Simulation summary

According to harmonic transition-state theory on rev-vdW-DF2, the decomposition of surface-bound NH3 to surface-bound NH2 and H on Ru(0001) with 3.9 coadsorbed C2H5 per nm² (surface cell area 1.02 nm²) (remark: this method missed its lab check on clean surfaces' barriers) has a log10(kf/s⁻¹) at 200 °C of 1.6, a log10(kf/s⁻¹) at 300 °C of 3.6, a log10(kf/s⁻¹) at 400 °C of 5.0, a base-10 logarithm of the per-site reverse rate constant in s⁻¹ at 300 °C and unit coverages of 0.8 and a base-10 logarithm of the reaction probability per incident gas molecule at 300 °C, if not blocked by the layer of -6.3. At the harmonic transition-state theory on r²SCAN+rVV10//rev-vdW-DF2 level, the dissociation of adsorbed CH2CHCCH into adsorbed CHCHCCH and H on Rh(100) (remark: the same calculation in rev-vdW-DF2 missed its lab check on barriers) shows a log10(kf/s⁻¹) at 200 °C of 10.4, a log10(kf/s⁻¹) at 300 °C of 10.9, a log10(kf/s⁻¹) at 400 °C of 11.2, a base-10 logarithm of the per-site reverse rate constant in s⁻¹ at 300 °C and unit coverages of 8.3 and a log10 of the reactive uptake coefficient per gas-surface collision at T = 300 °C of 0.0. According to harmonic transition-state theory on optB88-vdW//rev-vdW-DF2, the reaction Ir(cod)(Cp)* → Ir(cod)* + (Cp)* on Ir(111) precovered with 5.6 CO per nm² (1.61 nm² cell, cod: 1,5-cyclooctadiene) (remark: the same calculation in rev-vdW-DF2 missed its lab check on clean surfaces' barriers; the path may rise further; only an estimate, as no saddle converged; may be too fast, as any rise to the separated fragments isn't counted) has a log10(kf/s⁻¹) at 200 °C of 5.7, a log10(kf/s⁻¹) at 300 °C of 6.8 and a log10(kf/s⁻¹) at 400 °C of 7.5. At the harmonic transition-state theory on RPBE//rev-vdW-DF2 level, the reaction MoH2Cp2* → MoH2(cyclo[CCHCHCHCH])(Cp)* + H* on Mo(321) precovered with 1.8 (Cp) per nm² (surface cell area 1.67 nm²) (remark: an adsorbate's ring lies on the surface, and has nearly left its metal; an adsorbed state may be short-lived; it may split as it lands; may be too fast, as any rise to the separated fragments isn't counted) shows a log10(kf/s⁻¹) at 200 °C of 4.6, a log10(kf/s⁻¹) at 300 °C of 5.9 and a log10(kf/s⁻¹) at 400 °C of 6.8. According to harmonic transition-state theory on r²SCAN+rVV10//rev-vdW-DF2, decomposition of adsorbed CHCCCC to adsorbed CHCCC and adsorbed atomic carbon on Al/Ru-terminated RuAl(110) (remark: the same calculation in rev-vdW-DF2 missed its lab check on barriers; the slab's lower magnetic state isn't used) has a log10(kf/s⁻¹) at 200 °C of 2.5, a log10(kf/s⁻¹) at 300 °C of 4.4, a log10(kf/s⁻¹) at 400 °C of 5.8 and a base-10 logarithm of the per-site reverse rate constant in s⁻¹ at 300 °C and unit coverages of -0.9.